GeSi4 (space group I41/amd), Sn substituting for Ge, 1 in 10; OFR2 (remark: doubtful: it includes the strain energy of another functional's geometry); substitution energy: 0.5 eV
Zn₂SeTe (space group Cm, monoclinic), substitutional Bi impurity at the Te site (site 2 of 3), 1 in 9; r²SCAN (remark: doubtful); substitution energy: 2.1 eV